## rhodium aluminide (Pm-3m), under uniaxial tension along [100], all other stress components relaxed
RPBE results
remark: past the first instability in r2SCAN
true stress at 42.5% elongation: 35.2 GPa
true stress at 45% elongation: 36.5 GPa
true stress at 47.5% elongation: 37.3 GPa
true stress at 50% elongation: 37.9 GPa
true stress at 52.5% elongation: 38.2 GPa
true stress at 55% elongation: 38.3 GPa

## MgO (Fm-3m), in tension along [100], other stresses relaxed
RPBE results
remark: past the first instability in r2SCAN
true stress at 10% elongation: 10.9 GPa

## cobalt aluminide (Pm-3m), under uniaxial tension along [100], all other stress components relaxed
RPBE results
true stress at 1% elongation: 1.71 GPa
true stress at 2.5% elongation: 3.84 GPa
true stress at 5% elongation: 6.78 GPa
true stress at 7.5% elongation: 9.26 GPa
true stress at 10% elongation: 11.4 GPa
true stress at 12.5% elongation: 12.8 GPa

## indium phosphide (F-43m), ordered alloy formed by replacing 1 out of every 8 P atoms with As, F-43m In8P7As cell, zero net charge, [111] tensile loading, transverse and shear stresses relaxed
RPBE results
true stress at 1% elongation: 0.94 GPa
true stress at 2.5% elongation: 2.29 GPa
true stress at 5% elongation: 4.40 GPa
true stress at 7.5% elongation: 6.25 GPa
true stress at 10% elongation: 7.74 GPa
true stress at 12.5% elongation: 8.71 GPa

## TiSi2 (P6222), C40 structure, in tension along [2-1-10], other stresses relaxed
RPBE results
true stress at 15% elongation: 22.5 GPa
true stress at 17.5% elongation: 22.0 GPa

## silica (P41212), α-cristobalite structure, tension along [001] under uniaxial stress
RPBE results
remark: past the first instability in r2SCAN
true stress at 32.5% elongation: 34.9 GPa
true stress at 35% elongation: 38.7 GPa
true stress at 37.5% elongation: 42.4 GPa
true stress at 40% elongation: 46.0 GPa
true stress at 42.5% elongation: 49.3 GPa
true stress at 43.8% elongation: 50.7 GPa

## boron phosphide (F-43m), under uniaxial tension along [100], all other stress components relaxed
RPBE results
true stress at 1% elongation: 3.08 GPa
true stress at 2.5% elongation: 7.69 GPa
true stress at 5% elongation: 15.2 GPa
true stress at 7.5% elongation: 22.6 GPa
true stress at 10% elongation: 29.5 GPa
true stress at 12.5% elongation: 36.0 GPa

## gallium nitride (F-43m), under uniaxial tension along [100], all other stress components relaxed
DFT-r2SCAN results
remark: past the first instability in r2SCAN
true stress at 35% elongation: 72.8 GPa
true stress at 37.5% elongation: 74.7 GPa
true stress at 40% elongation: 75.7 GPa
true stress at 42.5% elongation: 76.0 GPa
true stress at 45% elongation: 75.1 GPa
true stress at 47.5% elongation: 73.6 GPa

## cobalt (P63/mmc), constant hydrostatic P = 8 GPa, tension ∥ [0001], other σij relaxed, σ and ε referenced to the state under P alone
RPBE results
remark: past the first instability in PBEsol
true stress at 12.5% elongation: 31.7 GPa
true stress at 15% elongation: 34.7 GPa
true stress at 17.5% elongation: 37.0 GPa
true stress at 20% elongation: 38.4 GPa
true stress at 22.5% elongation: 39.3 GPa
true stress at 25% elongation: 39.8 GPa

## tungsten (Pm-3n), A15-type structure, tensile axis [100], uniaxial stress state
RPBE results
remark: past the first instability in r2SCAN
true stress at 30% elongation: 44.6 GPa
true stress at 32.5% elongation: 44.5 GPa
true stress at 35% elongation: 44.2 GPa
true stress at 37.5% elongation: 43.7 GPa

## CdSe (F-43m), in tension along [110], other stresses relaxed
RPBE results
true stress at 1% elongation: 0.41 GPa
true stress at 2.5% elongation: 1.00 GPa
true stress at 5% elongation: 1.92 GPa
true stress at 7.5% elongation: 2.74 GPa
true stress at 10% elongation: 3.46 GPa
true stress at 12.5% elongation: 4.06 GPa

## TaAl3 (I4/mmm), D022 structure, in uniaxial strain normal to (110), lateral lattice held
DFT-PBEsol results
true stress at 18% elongation: 25.7 GPa
true stress at 21% elongation: 26.0 GPa
true stress at 24% elongation: 25.8 GPa
true stress at 27% elongation: 25.2 GPa